At the transition-state theory on r2SCAN+rVV10 (no better than guessing on published processes) level, the initial uptake of HfCl4 with no inhibitor on bare Cu(111) vs. a-Ta₂O₅ (4.7 OH/nm²) (precursor at 10 Pa) (remark: this method missed its lab check on sticking probabilities; first steps on ideal surfaces, not a film's selectivity; one patch of a glass that a learned potential made; the limits are for a further step that takes 1 s or no time; the slab has a lower form; this approach missed its lab check on selectivity; uptake on Ta2O5 may be too high) shows a lower estimate of log10 of the relative uptake rate, Cu(111) vs. Ta₂O₅, at T = 150 °C of -3.0, a lower estimate of log10 of the relative uptake rate, Cu(111) vs. Ta₂O₅, at T = 250 °C of -5.5, a lower estimate of log10 of the relative uptake rate, Cu(111) vs. Ta₂O₅, at T = 350 °C of -7.2, an upper limit of the log10 uptake-rate ratio Cu(111)/Ta₂O₅ at 150 °C of 0.0, an upper limit of the log10 uptake-rate ratio Cu(111)/Ta₂O₅ at 250 °C of 0.0 and an upper limit of the log10 uptake-rate ratio Cu(111)/Ta₂O₅ at 350 °C of 0.0.